DFT results

Compound	Case	Method	Remark	Lower limit of the common logarithm of the Ru(0001)-to-SiO₂ uptake-rate ratio at 250 °C	Lower limit of the common logarithm of the Ru(0001)-to-SiO₂ uptake-rate ratio at 350 °C	Upper bound on log10 of the uptake-rate ratio, Ru(0001) to SiO₂, at 250 °C	Upper bound on log10 of the uptake-rate ratio, Ru(0001) to SiO₂, at 350 °C
bare Ru(0001) vs. a-SiO₂ (4.1 OH/nm²)	initial uptake of tricarbonyl(trimethylenemethane)ruthenium after the inhibitor 1,2,4-triazole (100 Pa; a layer with a one-molecule gap in each cell wherever it stays), precursor at 10 Pa	transition-state theory on r2SCAN+rVV10 (no better than guessing on published processes)	this method missed its lab check on sticking probabilities; first steps on ideal surfaces, not a film's selectivity; one patch of a glass that a learned potential made; the limits are for a further step that takes 1 s or no time; the reference surface relaxed to a lower form; the slab has a lower form; this approach missed its lab check on selectivity; uptake on Ru(0001) is rough	7.3	7.0	8.8	10.3